Compound	Symmetry	Case	Theory	Result
(1 1 0)-oriented Ba5 Ga1 Zn4 surface	P4/mmm	thickness t = 11.3 Å	r2SCAN	mean distance to the nearest neighbour 3.344 Å; distance between the film's outermost nuclei 8.827 Å; shortest distance between two atoms 3.322 Å
Fe10 Si1	-	slab model of the (100) surface, t ≈ 10 Å, outermost Fe atoms replaced with Ru	optB88-vdW	density of states within about 0.2 eV of the Fermi level 1.042 states/eV per atom; spin polarisation near the Fermi level -4.18 %; largest spin moment on one atom 2.745 μB
Hf1 P1 Rh1	P31m	neutral P vacancy (V_P) (next to 3 Hf and 6 Rh), 27-atom supercell, referenced to the pure elements	MACE-MPA-0 (machine-learned potential)	formation energy 1.29 eV
gamma titanium aluminide	-	In at the Al position (In_Al), 1 out of 16	SCAN	density of states within about 0.4 eV of the Fermi level 0.785 states/eV per atom
La3Pd4	R-3	neutral O interstitial, 28-atom cell	vdW-DF2	density of states within about 0.4 eV of the Fermi level 0.549 states/eV per atom
In3 N8 Sc4 Y1	Pm	C at the N position (C_N) (site 5 of 8), 1 out of 16	r2SCAN	substitution energy 3.61 eV
BeCu2SnSe4	I-4	Pb substituting for Sn, 1 in 4	PET-OMat-S (machine-learned potential)	substitution energy 0.54 eV
magnesium orthovanadate	Cmce	Ru at the vanadium position (Ru_V), 1 out of 4	PBEsol	calculated gap between filled and empty levels 0.000 eV